r²SCAN run on Ba₂Mg₃Pd₂ (No. 12) finished: elastic constant (C46) = 1.3 GPa
r²SCAN run on Ta₃VGa₂C₂ (No. 156) finished: nearest neighbours (V–C) = 2.05 Å, nearest neighbours (Ta–C) = 2.17 Å, nearest neighbours (V–Ga) = 2.69 Å, nearest neighbours (Ta–Ga) = 2.80 Å
r2SCAN+U run on NaNiScF₆ (No. 163) finished: site moments (Ni) = 1.75 μB, site moments (F) = 0.03 μB
r²SCAN run on Yb₂In (No. 62) (remark: One compound that might be among its lowest competing phases, Yb28In11 (structure by analogy, space group Imm2, with 39 atoms in its primitive cell), went uncalculated, so the energy above the hull may be too low) finished: energy above hull = 0.0 meV/atom
r2SCAN+rVV10 run on La₂Y₂O (No. 123) finished: volume = 26 Å³ per atom
r²SCAN run on Pu3SnC (Pm-3m) finished: colour CIELAB (L*) = 75, colour CIELAB (a*) = -1, colour CIELAB (b*) = 0.00, colour CIELAB (C*) = 1
r²SCAN run on Ce2PdGa12 (P4/nbm) finished: magnetic moment = 0.0 μB per atom
r²SCAN run on MoFePt4 (C2/m) finished: mean Bader charge (Mo) = 1.14 e, mean Bader charge (Fe) = 0.85 e, mean Bader charge (Pt) = -0.50 e
r2SCAN+U run on K₃CeSb₂O₆ (No. 164) finished: nearest neighbours (Sb–O) = 1.93 Å, nearest neighbours (Ce–O) = 2.37 Å, nearest neighbours (K–O) = 2.87 Å
r2SCAN+U run on InPuSnCl₆ (No. 102) finished: electrons per atom (filled shells, In 5s) = 1.9, band centre from the valence band top (filled shells, In 5s) = -2.08 eV, electrons per atom (filled shells, In 5p) = 0.7, electrons per atom (filled shells, Pu 6d) = 1.7, electrons per atom (filled shells, Pu 5f) = 5.2, band centre from the valence band top (filled shells, Pu 5f) = -0.94 eV
r²SCAN run on ZrRu6P4 (P-6m2) (remark: metallic, and in good metals electrons carry most of the heat) finished: electronic thermal conductivity by Wiedemann Franz at 300 K = 12 W/(m K), bulk over shear modulus = 2.47, longitudinal sound speed = 6.68 km/s, transverse sound speed = 3.43 km/s, mean sound speed = 3.84 km/s, Debye temperature = 478 K, minimum lattice thermal conductivity = 1.3 W/(m K)
r2SCAN+rVV10 shifted to the HSE06 gap run on Rb₇O₂BrCl₂ (No. 44) finished: refractive index at 589 nm (along a) = 1.73, refractive index at 589 nm (along b) = 1.70, refractive index at 589 nm (along c) = 1.70
r²SCAN run on Nb₅WMn₄ (No. 123) finished: volume = 15 Å³ per atom
r²SCAN run on LaPdAu3 (P21/m) finished: electrons per atom (filled shells, Au 5d) = 9.7, band centre from the Fermi level (filled shells, Au 5d) = -4.51 eV
r²SCAN run on MgTaPd₁₄ (No. 123) finished: resistivity times mean free path along worst axis = 14.2 ×10⁻¹⁶ Ω m²
r²SCAN run on Y₂CuAg (No. 38) finished: nearest neighbours (Cu–Ag) = 2.83 Å, nearest neighbours (Y–Ag) = 2.96 Å, nearest neighbours (Y–Cu) = 2.97 Å